Computed values

| Formula | Space group | Case | Functional | Remark | Result | experiment |
|---|---|---|---|---|---|---|
| orthorhombic CdZnSiO4 | I2_12_12_1, #24 | P incorporated on the O sublattice (site 2 of 2), 1 in every 16 substituted | PBEsol | - | lattice constant a 6.786 Å; b-axis lattice constant 7.185 Å; unit-cell parameter c 7.497 Å; avg. dopant–NN distance 2.213 Å; relative change in volume per atom 4.372 % | - |
| monoclinic Mo2S3Se | C2/m, #12 | atomically thin sheet, layer count 1 | PBE+D3(BJ) | doubtful | electron affinity χ 3.8 eV | - |
| tellurium-I | - | at a (0001) biaxial strain of +1.6% | rev-vdW-DF2 | - | lattice constant a 4.464 Å; unit-cell parameter c 5.934 Å | unstrained Te (A8 (Se type), hexagonal, P3121): a = 4.457, c = 5.927 Å (298 K) |
| orthorhombic Ni2GeSi | Pmn2_1, #31 | - | PBE | doubtful: it includes the strain energy of another functional's geometry | E_form -0.3 eV atom⁻¹ | - |
| orthorhombic NbSn2 | Fddd, #70 | (010)-oriented surface, 7.4 Å thin film | PBE | - | workfunction 4.2 eV | - |
| zinc-blende aluminum phosphide | F-43m, #216 | (110)-oriented surface, 15.5 Å thin film | r2SCAN+D3(BJ) | - | VBM depth below vacuum 6.0 eV | - |
| trigonal Mg2Zn2S3Se | P3m1, #156 | (11-20)-oriented surface, 5.9 Å thin film | PBEsol | - | ⟨dNN⟩ 2.332 Å; geometric slab thickness excluding atomic radii 4.361 Å; smallest interatomic separation 2.238 Å | - |
| tetragonal Ir2Pd | I4/mmm, #139 | Ag incorporated on the Ir sublattice, 1 in every 18 substituted | optB86b-vdW | - | density of electronic states g(E) within roughly 0.4 eV on either side of the Fermi level 1.286 states/eV per atom | - |
| trigonal Mo2Co2NiSi4 | P3m1, #156 | - | PET-OMat-S (machine-learned potential) | - | bulk modulus B0 176 GPa | - |
| SnSSe | P21/m | neutral Se interstitial, under +1.6% of biaxial strain in the (100) plane ({0001} on the underlying hexagonal axes), 24-atom cell, from the pure elements | PBE+D3(BJ) | - | E_form 1.2 eV | - |
| FeCo2 | P-3m1 | (0001) surface, 18.5 Å film | PW91 | - | density of electronic states g(E) within roughly 0.2 eV on either side of the Fermi level 1.191 states/eV per atom; spin polarization around the Fermi energy -69.96 %; highest spin moment of any atom 2.521 μ_B | - |
| Sn4Te3S3Se2 | - | atomically thin sheet | PBE | - | density of electronic states g(E) within roughly 0.4 eV on either side of the Fermi level 0.205 states/eV per atom | - |
| Hf2ZrS3Se3 | - | neutral antisite Zr on the Hf sublattice (next to 5 S and 1 Se) in a sheet, 27 atoms/cell | PBE | - | electron affinity χ 5.1 eV | - |
| GeBiSb3Se7 | P3m1 | neutral Se vacancy (site 5 of 7), 36-atom cell | r2SCAN+rVV10 | - | average outward breathing displacement of the defect's nearest neighbours -0.099 Å; largest atomic shift in the host crystal 0.403 Å | - |
| rhombohedral Cd2Zn5O7 | R3m, #160 | - | MACE-MPA-0+D3(BJ) (machine-learned potential) | - | E_form -1.4 eV atom⁻¹ | - |
| Hf2ZrCN2 | I4/mmm | (001) surface, 13.9 Å film | PBE | - | surface energy σ 1.3 J m-2 | - |
| hexagonal LiCu2Sn | P6_3/mmc, #194 | (10-10)-oriented surface, 10.9 Å thin film | PET-MAD-S 1.6 (machine-learned potential) | - | surface energy σ 1.5 J m-2 | - |
| MgGeP2 | I-42d | - | PBEsol | - | V/N 22 Å³/atom | - |
| TiCo2Mn | Fm-3m | (110) surface, 8.0 Å film | revPBE | doubtful | density of electronic states g(E) within roughly 0.2 eV on either side of the Fermi level 0.675 states/eV per atom; spin polarization around the Fermi energy 0.78 %; highest spin moment of any atom 3.431 μ_B | - |
| AgCuAl2 | R3m | - | PBE | - | lattice constant a 2.886 Å; unit-cell parameter c 25.94 Å; crystal density 6.001 g/cc; ⟨dNN⟩ 2.661 Å; smallest interatomic separation 2.548 Å | - |
| rhombohedral NaNdS2 | R-3m, #166 | (11-20)-oriented surface, 4.1 Å thin film | PBE | - | ⟨dNN⟩ 2.658 Å; geometric slab thickness excluding atomic radii 2.043 Å; smallest interatomic separation 2.634 Å | - |
| In2Ga3AlN6 | Cm | - | PBEsol | - | conduction-band effective mass 0.14 mₑ | - |
| monoclinic Ga5P3As2 | Cm, #8 | neutral Ga vacancy (site 1 of 5), 30 atoms per supercell, pure elements as reference | PBEsol | doubtful | E_form 2.9 eV | - |
| cubic Rh2CdSn | Fm-3m, #225 | neutral Cd vacancy, 32 atoms per supercell, pure elements as reference | WC | doubtful: it includes the strain energy of another functional's geometry | E_form 1.2 eV | - |